ferroelectric t-PbTiO$_{3}$(001) (P4mm) between (001)-oriented platinum plates with no voltage across them, 25 cation planes thick, ending in TiO2, fcc Pt strained to fit the film, abrupt single-domain model, planes counted from the interface that the polarization points away from by r2SCAN+rVV10 (remark: not checked against measurements) -> mean Bader charge per cation in cation plane 13 2.29 e, mean Bader charge per cation in cation plane 14 1.43 e, mean Bader charge per cation in cation plane 15 2.29 e, mean Bader charge per cation in cation plane 16 1.43 e, mean Bader charge per cation in cation plane 17 2.29 e, mean Bader charge per cation in cation plane 18 1.43 e
a shorted capacitor of tetragonal (P4mm) PbTiO3 (001) between RuO2-ended SrRuO3(001) electrodes, 17 cation planes thick, ending in PbO, cubic perovskite SrRuO3 strained to fit the film, abrupt single-domain model, planes counted from the interface that the polarization points away from by r2SCAN+rVV10 (remark: not checked against measurements) -> mean Bader charge per cation in cation plane 13 1.43 e, mean Bader charge per cation in cation plane 14 2.31 e, mean Bader charge per cation in cation plane 15 1.43 e, mean Bader charge per cation in cation plane 16 2.30 e, mean Bader charge per cation in cation plane 17 1.43 e